a Si vacancy with added 4 H near the interface of SiO2 on Si(001) (model 3) (3.4 Å into the Si from interface 1) was studied in HSE06 (remark: one site in one model; shallow levels aren't counted), where its stable defect charge state q from VBM to CBM of Si equals 0.00 e.